Formula	Case	Functional	Remark	s-projected atomic spin population (PAW sphere) [electrons]	Spin-up minus spin-down p occupancy of the atom's PAW sphere [electrons]
a-InGaZnO₄ (cooling rate 270 K/ps)	O atom (neighbours Ga at 1.89 Å (which has 4 O), Zn at 1.92 Å (4 O), Zn at 2.12 Å (4 O), In at 2.29 Å (4 O); 3.18 Å from the defect) at an O vacancy (charge +1; the missing O was bonded to 2 In and 1 Zn; nearest metals Zn at 1.9 Å, In at 2.2 Å, In at 2.5 Å, Zn at 2.8 Å and Zn at 3.1 Å)	HSE06 on r2SCAN geometries	a learned potential made the glass; this form is never the stable one in HSE06	0.010	0.063